{"compound": "a-InGaZnO4 cooled at a rate of 270 × 10¹² K/s", "system": "O atom (bonded to 2 In and 1 Ga; 2.53 Å from the defect) at interstitial H (charge -1; as H on metal; nearest metals Zn at 1.6 Å, In at 1.8 Å, Zn at 3.0 Å, Ga at 3.2 Å and In at 3.3 Å)", "method": "DFT (r2SCAN)", "remark": "not checked against measurements; a learned potential made the glass; usually not the lowest form at this charge; includes a lasting rearrangement of the glass; without the cell's charged background, about 0.2 eV higher per unit of positive charge; with the core hole its sign may differ", "initial-state O 1s binding energy relative to the average for oxygen in the defect-free film [eV]": -0.47, "O 1s binding energy shift in the initial-state approximation, relative to the same atom without the defect [eV]": -0.23}